Calculated properties

We ran r²SCAN+rVV10 on a short-circuited metal-insulator-metal stack (metal: Pt(111), insulator: wurtzite Al₀.₆₇Sc₀.₃₃N(0001)) (8 cation planes thick, ordered alloy with zigzag chains of the rarer cation, fcc Pt strained to fit the film, abrupt single-domain model, with Nb in place of the metal of the electrode's first plane at its top interface, polarized away from the top interface, planes counted from the interface that the polarization points away from) (remark: not checked against measurements; an electrode reconstructed) and found that its out-of-plane polar off-centering of cations relative to anions in cation plane 7 is 0.54 angstrom and its out-of-plane polar off-centering of cations relative to anions in cation plane 8 is 0.60 angstrom.
When a polar tetragonal (P4mm) BaTiO₃(001) slab between the (001) faces of two short-circuited platinum electrodes (17 cation planes, BaO-terminated, fcc Pt strained to the film, abrupt single-domain model, all outermost cations at the top interface replaced by La, P pointing away from the top interface, planes numbered from the interface P points away from) is calculated with r²SCAN+rVV10 (remark: not checked against measurements), the out-of-plane polar off-centering of cations relative to anions in cation plane 7 is 0.14 angstrom, the out-of-plane polar off-centering of cations relative to anions in cation plane 8 is 0.15 angstrom, the out-of-plane polar off-centering of cations relative to anions in cation plane 9 is 0.13 angstrom, the out-of-plane polar off-centering of cations relative to anions in cation plane 10 is 0.15 angstrom, the out-of-plane polar off-centering of cations relative to anions in cation plane 11 is 0.14 angstrom and the out-of-plane polar off-centering of cations relative to anions in cation plane 12 is 0.15 angstrom.
When (0001)-oriented wurtzite Al₀.₆₇Sc₀.₃₃N between short-circuited tantalum-terminated TaN(111) electrodes (8 cation planes thick, ordered alloy with zigzag chains of the rarer cation, rock-salt TaN strained to fit the film, abrupt single-domain model, polarized from bottom to top, with one N moved from the film's outermost layer into the electrode at the top interface, one per 55 Å², neutral cell, planes counted from the interface that the polarization points away from) is calculated with r²SCAN+rVV10 (remark: not checked against measurements; the electrode is strained by up to 5.4%; an electrode reconstructed; the defect may be spread over several sites), the out-of-plane polar off-centering of cations relative to anions in cation plane 7 is 0.49 angstrom and the out-of-plane polar off-centering of cations relative to anions in cation plane 8 is 0.47 angstrom.
We ran r²SCAN+rVV10 on a shorted capacitor of wurtzite Zn0.67Mg0.33O (0001) between Al-ended IrAl(001) electrodes (8 cation planes thick, ordered alloy with zigzag chains of the rarer cation, CsCl-type IrAl strained to fit the film, single domain, planes counted from the interface that the polarization points away from) (remark: not checked against measurements; the electrode is strained by up to 6.2%; an interface reacted) and found that its out-of-plane polar off-centering of cations relative to anions in cation plane 7 is 0.61 angstrom and its out-of-plane polar off-centering of cations relative to anions in cation plane 8 is 0.01 angstrom.